First-principles data

## SiO₂ (amorphous, free surface OH: 1.4 nm⁻²), etch step (*O)SiF3 + H2O(g) → *OH + SiF3(OH)(g) (H2O breaking the last Si-O back bond; once the site has reacted with 2 HF), at the silicon atom originally bound to fluorine at 1.56, 1.57 and 1.58 Å and to oxygen at 1.59 Å, with the 1.59 Å bond being cleaved, 1.45 nm² slab model
rev-vdW-DF2//r2SCAN+rVV10 results
remark: r2SCAN+rVV10 missed its lab check on barriers; a higher saddle may lie on the way; one patch of a glass that a learned potential made; one site of one small amorphous model; the surface is metastable, as it has a lower form
activation barrier (from the adsorbed state): 0.97 eV
transition-state energy (relative to the separated reactants): 0.42 eV
reverse barrier (from the adsorbed products): 0.78 eV